Within r2SCAN+D3(BJ), an ultrathin sheet of BiSbTe$_{3}$ is found to have a calculated band gap of 1.0 eV. TaAs (space group I41md) (-0.75% biaxial strain in the (001) plane) was studied in SevenNet-0+D3(BJ) (machine-learned potential), where its energy relative to the unstrained cell equals 1.535 meV/atom and its mean in-plane stress, positive in tension equals -1.867 GPa. Within DFT (PBEsol), FeCo$_{7}$ (space group P4/mmm) ([100] axis strained uniaxially by -0.5%) is found to have a lattice constant c of 6.986 Å, a density of 9.268 g/cm³, a mean distance to the nearest neighbour of 2.441 Å, a shortest distance from Fe to its first shell of neighbours of 2.451 Å, a longest distance from Fe to its first shell of neighbours of 2.483 Å and a mean transverse strain of 0.195 %. Pr$_{2}$CdTiO$_{6}$ (space group Fm-3m) (at the lattice parameters of Pr$_{2}$CoTiO$_{6}$) was studied in DFT (PBEsol), where its largest spin moment on one atom equals 2.008 μB. orthorhombic CsCdF2I (space group Pmmm) (under biaxial strain of +0.5% in the (001) plane) was studied in DFT (PBEsol), where its mean electron effective mass equals 0.35 electron masses. MoB2 (space group P63/mmc) (+1.5% biaxial strain in the (11-20) plane) was studied in PET-OMat-S (machine-learned potential), where its energy relative to the unstrained cell equals 8.636 meV/atom and its mean in-plane stress, positive in tension equals 9.438 GPa. ordered W$_{0.25}$Mo$_{0.75}$Se$_{0.5}$Te$_{1.5}$ (space group P-6m2) was studied in WC, where its mean electron effective mass equals 0.56 electron masses. ordered Hf$_{0.5}$Zr$_{0.5}$O$_{2}$ (space group P4/mmm) was studied in DFT (PBEsol), where its calculated smallest direct gap equals 3.324 eV.